Calculated properties

Q: What does ωB97M-V without VV10//ωB97X-D3(BJ) give for gaseous Si(SiH3)3 (name: tris(silyl)silicon)?
A: The μ is 0.09 D.

Task: estimate the HSE06 on r2SCAN geometries result for a Zn atom (bonded to 5 O at 1.97 to 2.12 Å) in a-InGaZnO₄ obtained at a quenching rate of 3 K ps⁻¹ (defect-free, quenched sample 1) (remark: such values missed their lab check; a learned potential made the glass).
Answer: C_Q(⁶⁷Zn) 18.7 MHz

Q: What does r2SCAN+rVV10 give for the reaction [C5H4N]* + HfI4 → I* + [C5H4N]HfI3* at a full inhibitor layer of pyridine (bound by pyridine → C5H4N* + ½ H2; 4.7 per nm²) on bare (110) face of tungsten (1.48 nm² cell) (remark: not checked against measurements)?
A: The reaction energy to the adsorbed products, relative to the separated reactants is 0.93 eV.

Task: estimate the r2SCAN+SOC result for Heusler Cu2ZrAl [Fm-3m] (r2SCAN structure).
Answer: ρ₀λ product (constant mean free path approximation) 12.3 ×10⁻¹⁶ Ω m²

Q: What does rev-vdW-DF2 give for Mo(CO)(NO) on the (111) surface of molybdenum (remark: this method missed its lab check; some starts fell apart, so it may be short-lived)?
A: The ΔEf (vs. Mo(s), CH₄(g), H₂O(g), NH₃(g), H₂(g)) is 1.62 eV.

Q: What does rev-vdW-DF2//r2SCAN+rVV10 give for the reaction [C5H14NSi]* + Ta(NtBu)(NMe2)3 → NMe2* + [C5H14NSi]Ta(NtBu)(NMe2)2* (Ta(NtBu)(NMe2)3 = (tert-butylimido)tris(dimethylamido)tantalum) at a full inhibitor layer of (dimethylamino)trimethylsilane (bound by SiMe3(NMe2) → SiC5H14N* + ½ H2; 1.9 per nm²) on bare (0001) face of ruthenium (1.57 nm² cell) (remark: not checked against measurements; from a constrained structure, not a true saddle)?
A: The transition-state energy referenced to the reactants at infinite separation is 2.66 eV and the ETS − EIS, with the adsorbed state as initial state (IS) is 2.83 eV.

Q: What does HSE06 on r2SCAN+rVV10 geometries give for ZrO₂ + 3.12 at.% Ba (cation basis), orthorhombic Pbca, antipolar, with 1.56% of O sites empty to balance the dopant charge (clamped to the polar phase's (001) plane at +2% biaxial strain, in its own lowest orientation, one quasi-random Zr31BaO63 cell) (remark: not checked against measurements)?
A: The highest occupied level relative to that of the polar Pca2_1 film, aligned at the anions is -0.13 eV and the CBO with respect to the polar Pca21 film, aligned at the anions is 0.02 eV.

Task: estimate the RPBE ΔSCF on r2SCAN+rVV10 geometries result for a surface Co atom (bonded to 9 Co, and to Mo of the adsorbate; 0.1 Å below the adsorbate-free surface's top heavy atom) beside reacted MoOCl4 (split into Cl2MoO (on Co) and 2 × Cl (on Co)) on bare Co(0001) (coverage 1.19 per nm²) (remark: its lab check passed, but had no case like this; its calibration, in a metal, may not carry over; other products may be lower; about the mean of a spin-split line).
Answer: Co 2p3/2 binding energy (referenced to the Fermi level, calibrated to one measured line) 778.62 eV

Task: estimate the HSE06 (relaxed in HSE06) + transition-state theory with r2SCAN prefactors result for hydrogen interstitial defect in a-In-Zn-O, In/Zn = 1/3 (mean over samples) (remark: a learned potential made the glass; the activation energy is too high, to judge by measurements).
Answer: effective activation energy of defect diffusion, charge state +1, 100 to 400 °C 1.33 eV

Q: What does r2SCAN give for the vacancy–Sn complex (VGa–SnGa) in alpha-GaN (charge -2, atom: N with 3 Ga at 1.84 to 1.85 Å, 2.1 Å from the defect)?
A: The ground-state Bader charge of N is -1.58 e and the Bader charge difference Δq of N (defective minus pristine crystal) is 0.03 e.

Q: What does HSE06 ΔSCF on r2SCAN geometries give for N on Si's site next to interstitial O in diamond cubic Si [Fd-3m] (charge -1, atom: Si with 1 O at 1.62 Å, 1 N at 1.78 Å and 2 Si at 2.34 to 2.43 Å, 1.6 Å from the defect) (remark: such values missed their lab check; one k-point can split like atoms by about 0.3 eV; the frozen core may make Si's shifts 10 to 20% too large)?
A: The ΔBE(Si 2p) vs. defect-free bulk is 1.17 eV.

Task: estimate the scalar-relativistic r2SCAN result for an isolated pair of neutral Ne and Au atoms (lowest electronic state found).
Answer: highest occupied molecular orbital energy at a separation of 2 Å -5.66 eV, highest occupied molecular orbital energy at a separation of 2.2 Å -5.85 eV, highest occupied molecular orbital energy at a separation of 2.4 Å -6.01 eV, highest occupied molecular orbital energy at a separation of 2.6 Å -6.12 eV and highest occupied molecular orbital energy at a separation of 2.8 Å -6.21 eV

Task: estimate the r2SCAN result for the embedded four-layer slab with hexagonal stacking on (111) in cubic Pb [Fm3̄m] (both faces together) (remark: not checked against measurements).
Answer: fault energy per unit area 117 mJ/m² and unrelaxed fault energy 122 mJ/m²

Q: What does r2SCAN ΔSCF give for an In atom (with a share of the trapped electrons; neighbours O at 2.08, 2.11 and 2.12 Å; nearest metal In at 2.76 Å; 3.77 Å from the defect) at interstitial H (charge -1; as a hydroxyl; nearest metals Zn at 2.4 Å, Zn at 2.4 Å, Ga at 3.1 Å, In at 3.4 Å and Ga at 3.4 Å) in In-Ga-Zn oxide (amorphous, 1:1:4 metal atomic ratio) (remark: not checked against measurements; a learned potential made the glass; metals trap two of the electrons, and in HSE06 such forms are almost never as stable as charge +1; without the cell's charged background, about 0.2 eV higher per unit of positive charge)?
A: The In 3d BE shift vs. mean In BE of the defect-free film is -0.35 eV.

Q: What does B3LYP-D4/C-PCM give for the aqueous cleavage of the Si-H bond of Si(SiH3)(NH2)(OH)-H (a cluster model of silicon with nitrogen) by F⁻ (3 further explicit waters, etchant at 1 mol/L, associative path) (remark: this method missed its lab check)?
A: The increase in Gibbs energy at 25 °C across the pair of points setting the barrier in ωB97M-V is 75.6 kJ/mol.

Q: What does rev-vdW-DF2//r2SCAN+rVV10 give for the reaction P (adatom) + As (top layer) → P (top layer) + As (adatom) (incorporation of an adatom) on clean Si(001)-(2×1) surface with As as the topmost atomic layer (2.36 nm² cell) (remark: not checked against measurements)?
A: The incorporation energy (negative if favorable) is -0.26 eV.